Simulation summary

r2SCAN+rVV10 run on C20H12CuN2O4 in P21/c finished: field gradient Vzz (N) = -5.56 ×10²¹ V/m², field gradient's asymmetry (N) = 0.02, quadrupole coupling size (N) = 2.75 MHz, highest NQR line (N) = 2.07 MHz, field gradient Vzz (Cu) = -5.29 ×10²¹ V/m², field gradient's asymmetry (Cu) = 0.28